Simulation summary

TeOF2 in P21, (100) surface, ending in half a plane of F over Te by r2SCAN -> calculated E_g,surf 4.87 eV
In in I4/mmm, dilute Cu solute by r2SCAN (remark: it replaces In) -> solution energy E_sol (elemental solute reference) 0.77 eV, solution energy at the solubility limit 1.01 eV, change in volume on solute incorporation -17.6 Å³ per solute atom
α-NaFeO2-type SrHfN2 in R-3m, C on N's site, in the growth that favours it most by r2SCAN with HSE06 band edges (remark: further charges may be stable) -> formation energy E_f of the defect with charge +3 for a Fermi level at the top of the valence band 0.35 eV, formation energy E_f of the defect with charge +2 for a Fermi level at the top of the valence band 1.36 eV, formation energy E_f of the defect with charge +1 for a Fermi level at the top of the valence band 1.60 eV, formation energy E_f of the defect with charge 0 for a Fermi level at the top of the valence band 2.11 eV, formation energy E_f of the defect with charge -1 for a Fermi level at the top of the valence band 2.81 eV
sinoite (disilicon dinitride oxide), silicon-site carbon (C_Si) by r2SCAN with HSE06 band edges -> emission FWHM at room temperature for hole capture in charge state -2 1.02 eV
beta-trisilicon tetranitride in No. 176, carbon–germanium complex (C_N–Ge_Si) by r2SCAN -> minimum energy found with respect to the nearest pair for charge -1 and defect–defect distance 3.11 Å 0.12 eV, minimum energy found with respect to the nearest pair for charge -1 and defect–defect distance 3.3 Å 0.17 eV, minimum energy found with respect to the nearest pair for charge -1 and defect–defect distance 3.38 Å 0.20 eV, minimum energy found with respect to the nearest pair for charge -1 and defect–defect distance 3.58 Å 0.22 eV
Cu2Mg0.5Mn0.5SiSe4 in No. 31, statistically disordered mixed crystal by r2SCAN -> formation enthalpy -0.58 eV atom⁻¹
Al2WO6 in P-31m, (10-10) surface, ending in AlO2 over WO2 by r2SCAN -> vertical relaxation of surface oxygen (negative towards the centre of the slab) 0.04 Å, vertical relaxation of surface aluminum (negative towards the centre of the slab) -0.23 Å
BiAgF4 in No. 123, bismuth-site zirconium (Zr_Bi) by HSE06 -> trap level E_t − E_v (+1/0) 3.81 eV, trap depth E_c − E_t (+1/0) 0.00 eV
Sc3YO in No. 14, (001) face, terminated by 0.5 Y (out of YSc), with Y0.5Sc (out of YSc), Sc2O, Sc2O, YSc, YSc and Sc2O beneath by r2SCAN -> work function φ 3.12 eV
BeMgSi2P4 in No. 82, beryllium-site aluminum (Al_Be) by HSE06 -> trap level E_t − E_v (+1/0) 1.93 eV, trap depth E_c − E_t (+1/0) 0.05 eV
ZnTiB2O6 in No. 14, hydrogen interstitial (H_i) by r2SCAN with HSE06 band edges (remark: further charges may be stable) -> zero-phonon energy for hole capture at a centre of charge 0 3.27 eV, reorganization energy for hole capture by the q = 0 defect 0.85 eV, average vibrational quantum for hole capture by a center of charge 0 100 meV, lower limit of the Huang-Rhys parameter for hole capture at q = 0 8.5, classical hole capture barrier (q = 0) 1.72 eV, PL peak position for radiative hole capture by the 0 charge state 2.42 eV
Ti3CN2 in No. 71, (010) face, Ti3CN2-terminated, with Ti3CN2 beneath by r2SCAN -> vertical relaxation of surface nitrogen (negative towards the centre of the slab) 0.02 Å, vertical relaxation of surface titanium (negative towards the centre of the slab) -0.10 Å, vertical relaxation of surface carbon (negative towards the centre of the slab) 0.06 Å
orthorhombic lithium copper vanadate, Cu_Li + Li_Cu antisite pair, charge: 0 by r2SCAN -> formation energy of a pair of neighbouring anti-site defects 0.24 eV
α-terbium sesquisulfide, sulfur-site phosphorus (P_S), site 4c at 0.12 0.25 0.94 by DD-RSH-CAM (remark: 4f levels left out) -> trap level E_t − E_v (+1/-1) 1.34 eV, trap depth E_c − E_t (+1/-1) 0.15 eV
AuPdSe4 in No. 10, (001) face, Se-terminated, with Au beneath and, on the other side, Se-terminated, with Pd beneath by r2SCAN -> mean surface energy γ 0.39 J/m2, directionally averaged mean tensile surface stress f 1.7 N/m
lanthanum hafnium oxide pyrochlore, oxygen vacancy defect (Vac_O), site 48f at 0.42 0.12 0.12 by DD-RSH-CAM -> trap level E_t − E_v (+2/+1) 4.55 eV, trap depth E_c − E_t (+2/+1) 2.65 eV, trap level E_t − E_v (+1/0) 5.29 eV, trap depth E_c − E_t (+1/0) 1.92 eV
Zn0.25Ni0.75Cr2O4 in Fd-3m, random alloy by r2SCAN+U -> ⟨d_NN(Zn–O)⟩ 1.97 Å, ⟨d_NN(Ni–O)⟩ 1.97 Å
α-TeO2 in P41212, O vacancy by DD-RSH-CAM (remark: further charges may be stable) -> trap level E_t − E_v (+2/0) 2.27 eV, trap depth E_c − E_t (+2/0) 2.67 eV
magnesium carbodiimide (MgCN2) in No. 194, magnesium vacancy defect (Vac_Mg) by HSE06 (remark: further charges may be stable) -> trap level E_t − E_v (-1/-2) 0.94 eV, trap depth E_c − E_t (-1/-2) 4.03 eV
Ga2Ca3P4 in No. 15, (10-1) face, Ga-terminated, with CaP beneath by r2SCAN -> vertical relaxation of surface gallium (negative towards the centre of the slab) -0.63 Å
Sc2Te2.25S0.75 in No. 70, statistically disordered mixed crystal by HSE06 -> calculated electronic band gap 0.78 eV
ordered Mg0.2Cd0.8Se in No. 82, selenium-site fluorine (F_Se), site 8g at 0.1 0.8 0.76, in the growth that favours it most by r2SCAN+rVV10 with HSE06 band edges -> defect formation energy with E_F halfway between the VBM and CBM 1.54 eV
Fe2MnGa in I4/mmm, (101) surface, ending in Mn over Fe by r2SCAN -> work function φ 3.60 eV
Pb2ZrTiO6 in R3m, S on O's site, site 9b at 0.17 0.83 0.29, in the growth that favours it most by r2SCAN with HSE06 band edges (remark: further charges may be stable) -> formation energy E_f of the defect with charge +4 for a Fermi level at the top of the valence band -1.83 eV, formation energy E_f of the defect with charge +3 for a Fermi level at the top of the valence band -0.50 eV, formation energy E_f of the defect with charge +2 for a Fermi level at the top of the valence band 0.26 eV, formation energy E_f of the defect with charge +1 for a Fermi level at the top of the valence band 1.57 eV, formation energy E_f of the defect with charge 0 for a Fermi level at the top of the valence band 2.36 eV
La5Si3 in No. 140, (112) face, terminated by a half-occupied layer of La, with La beneath by r2SCAN -> work function φ 2.55 eV
ZnRh3Y4 in No. 47, (011) face, YRh-terminated, with YRh and YRh beneath and, on the other side, YZn-terminated, with YRh beneath by r2SCAN -> mean surface energy γ 1.43 J/m2, directionally averaged mean tensile surface stress f 0.1 N/m
Ca2Ru2O7 in Fd-3m, neutral Ru vacancy, Ru-rich by r2SCAN -> defect formation energy without geometry optimisation 9.79 eV, net moment change 2 μ_B
BaGeSiS4 in P21/m, S vacancy, site 4f at 0.29 0.5 0.59 by r2SCAN+rVV10 with HSE06 band edges (remark: further charges may be stable) -> number of unpaired electrons in the +2 charge state 0.00, number of unpaired electrons in the 0 charge state 0.00, number of unpaired electrons in the -1 charge state 1, number of unpaired electrons in the -2 charge state 0.00
Al2Ag2Se3S in No. 5, selenium-site fluorine (F_Se), site 2a at 0 0.71 0 by r2SCAN with HSE06 band edges -> zero-phonon energy for hole capture at a centre of charge -1 1.37 eV, reorganization energy for hole capture by the q = -1 defect 0.48 eV, average vibrational quantum for hole capture by a center of charge -1 24 meV, lower limit of the Huang-Rhys parameter for hole capture at q = -1 19.7, classical hole capture barrier (q = -1) 0.41 eV, PL peak position for radiative hole capture by the -1 charge state 0.89 eV
Tl5Se2I in I4/mcm, (101) surface, ending in half a plane of Tl over Se, from the bulk band edges by HSE06 -> electron affinity 3.11 eV
Cd4ZnS5 in R3m, S on Zn's site by HSE06 (remark: further charges may be stable) -> trap level E_t − E_v (+1/0) 0.59 eV, trap depth E_c − E_t (+1/0) 1.61 eV, trap level E_t − E_v (0/-2) 1.95 eV, trap depth E_c − E_t (0/-2) 0.25 eV
NiMg3Sc4 in No. 123, (001) face, Mg-terminated, with Sc, Mg and Sc beneath and, on the other side, Sc-terminated, with Ni beneath by r2SCAN -> mean surface energy γ 0.97 J/m2, directionally averaged mean tensile surface stress f 0.5 N/m